Computed values

Compound; System; Functional; Remark; Result
layer of adsorbed Al(CH3) on Al-terminated D0₂₃-ZrAl3(110); lateral cell area: 1.47 nm²; RPBE//rev-vdW-DF2; "not checked against measurements; lies above a mixture of thinner and denser layers in rev-vdW-DF2"; mean formation energy per adsorbate at 2.7 per nm², against Al(s), CH4(g) and H2(g) 0.39 eV
adlayer of IrCp on Ir(100); lateral cell area: 1.86 nm²; optB88-vdW//rev-vdW-DF2; not checked against measurements; "mean formation energy per adsorbate at 3.8 per nm², against Ir(s), CH4(g) and H2(g) 4.49 eV; mean formation energy per adsorbate at 4.3 per nm², against Ir(s), CH4(g) and H2(g) 4.78 eV; mean formation energy per adsorbate at 4.8 per nm², against Ir(s), CH4(g) and H2(g) 4.99 eV"
adlayer of CH2CHCH2 on the Al-terminated (10-11) surface of Ni2Al3; lateral cell area: 1.21 nm²; rev-vdW-DF2; not checked against measurements; "adsorbate formation energy averaged over the layer, 6.6 nm⁻², with chemical potentials set by CH4(g) and H2(g) 2.88 eV; adsorbate formation energy averaged over the layer, 7.4 nm⁻², with chemical potentials set by CH4(g) and H2(g) 3.05 eV"
layer of adsorbed C5H5 on a Rh(100) slab; lateral cell area: 1.16 nm²; rev-vdW-DF2; "not checked against measurements; a forced packing, past saturation"; adsorbate formation energy averaged over the layer, 4.3 nm⁻², with chemical potentials set by CH4(g) and H2(g) 4.47 eV
adlayer of atomic Cu on Al/Cu-terminated θ-CuAl2(101); lateral cell area: 1.41 nm²; rev-vdW-DF2; not checked against measurements; E_form per adsorbate (mean, 0.7 nm⁻², μ_Cu = bulk Cu) 0.00 eV